Simulation summary

When an iron–vacancy defect pair (Fe_Ga–V_N) in wurtzite gallium(III) nitride in P6₃mc (charge 0, spin 2, about Cs symmetry, nucleus: N with 3 Ga at 1.91 to 1.94 Å and 1 Fe at 2.02 Å, 2.02 Å from the atom with the most spin, mean of 2 alike) is calculated with r2SCAN on HSE06 geometries (remark: in a test radical the isotropic part was over 25% off the all-electron value), the isotropic ¹⁴N hfcc is 4.28 MHz and the b(¹⁴N) in A∥ = a + 2b is 0.69 MHz. When platinum at the silicon position (Pt_Si) in β-silicon nitride (charge -1, spin 1/2, about C1 symmetry, nucleus: N with 2 Si at 1.66 Å and 1 Pt at 2.12 Å, 2.12 Å from the atom with the most spin) is calculated with DFT-HSE06, the isotropic ¹⁴N hfcc is 47.9 MHz, the b(¹⁴N) in A∥ = a + 2b is 10.4 MHz, the ¹⁴N nuclear quadrupole coupling constant is -2.34 MHz, the quadrupolar asymmetry parameter η_Q is 0.75, the local spin population from Voronoi analysis is 0.206 electrons and the atomic s spin population ρ_s (PAW sphere) is 0.018 electrons. We ran DD-PBE0 on HSE06 geometries on the nitrogen vacancy (V_N) in Si₂N₂O (disilicon dinitride oxide) in Cmc2₁ (charge +2, spin 1/2, about C1 symmetry, nucleus: N with 3 Si at 1.69 to 1.74 Å, 1.69 Å from the atom with the most spin) (remark: this charge is never the stable one) and found that its isotropic ¹⁴N hfcc is 13.1 MHz, its b(¹⁴N) in A∥ = a + 2b is 2.96 MHz, its ¹⁴N nuclear quadrupole coupling constant is -2.24 MHz and its local spin population from Voronoi analysis is 0.054 electrons. We ran PBEsol on HSE06 geometries on oxygen at the nitrogen position (O_N) in hexagonal boron nitride (at the measured lattice, charge 0, spin 1/2, about Cs symmetry, nucleus: N with 3 B at 1.42 to 1.47 Å, 1.47 Å from the atom with the most spin, mean of 2 alike) and found that its isotropic ¹⁴N hfcc is 9.79 MHz, its b(¹⁴N) in A∥ = a + 2b is 0.84 MHz, its ¹⁴N nuclear quadrupole coupling constant is -0.56 MHz and its local spin population from Voronoi analysis is 0.024 electrons. When a nitrogen–zinc defect pair (N_O–Znᵢ) in wurtzite zinc(II) oxide in P6₃mc (charge +2, spin 1/2, about C1 symmetry, nucleus: N with 5 Zn at 1.97 to 2.20 Å, part of the defect and with the most spin) is calculated with DD-PBE0 on HSE06 geometries, the isotropic ¹⁴N hfcc is 22.6 MHz, the b(¹⁴N) in A∥ = a + 2b is 33.1 MHz, the ¹⁴N nuclear quadrupole coupling constant is 4.82 MHz and the local spin population from Voronoi analysis is 0.721 electrons. When carbon at the nitrogen position (C_N) in wurtzite aluminum nitride (charge +1, spin 1, about C1 symmetry, nucleus: N with 4 Al at 1.87 to 1.91 Å, 3.09 Å from the atom with the most spin, mean of 3 alike) is calculated with r2SCAN on HSE06 geometries (remark: in a test radical the isotropic part was over 25% off the all-electron value), the isotropic ¹⁴N hfcc is 2.89 MHz and the b(¹⁴N) in A∥ = a + 2b is 2.01 MHz. When an arsenic–nitrogen defect pair (As_Si–Nᵢ) in 4H-silicon carbide (4H polytype, charge +1, spin 1/2, on the quasi-cubic site of Si, about C1 symmetry, nucleus: N with 1 C at 1.35 Å and 2 Si at 1.70 to 1.72 Å, part of the defect, 1.35 Å from the atom with the most spin) is calculated with DD-PBE0 on HSE06 geometries, the isotropic ¹⁴N hfcc is -2.23 MHz, the b(¹⁴N) in A∥ = a + 2b is 5.05 MHz, the ¹⁴N nuclear quadrupole coupling constant is -3.38 MHz and the local spin population from Voronoi analysis is 0.080 electrons. We ran r2SCAN on HSE06 geometries on a nitrogen–hydrogen defect pair (N_O–Hᵢ) in zircon-type hafnium orthosilicate (charge -1, spin 1/2, about C1 symmetry, nucleus: N with 1 H at 1.03 Å, 1 Si at 1.70 Å and 2 Hf at 2.18 to 2.28 Å, part of the defect, 3.86 Å from the atom with the most spin) (remark: this charge is never the stable one; in a test radical the isotropic part was over 25% off the all-electron value) and found that its isotropic ¹⁴N hfcc is -0.23 MHz and its b(¹⁴N) in A∥ = a + 2b is 0.06 MHz. When nitrogen at the oxygen position (N_O) in monoclinic zirconium dioxide (charge 0, spin 1/2, on the O site with 3 Zr at a mean 2.09 Å, about C1 symmetry, nucleus: N with 3 Zr at 2.12 to 2.20 Å, part of the defect and with the most spin) is calculated with r2SCAN on HSE06 geometries (remark: this charge is never the stable one; in a test radical the isotropic part was over 25% off the all-electron value), the isotropic ¹⁴N hfcc is 39.2 MHz and the b(¹⁴N) in A∥ = a + 2b is 35.8 MHz. We ran PBEsol on HSE06 geometries on a gold–nitrogen defect pair (Au_Si–N_Si) in silicon-I (charge -1, spin 1/2, about Cs symmetry, nucleus: N with 3 Si at 1.84 Å, part of the defect, 3.07 Å from the atom with the most spin) and found that its isotropic ¹⁴N hfcc is 0.28 MHz, its b(¹⁴N) in A∥ = a + 2b is 0.36 MHz, its ¹⁴N nuclear quadrupole coupling constant is -2.84 MHz and its local spin population from Voronoi analysis is 0.008 electrons.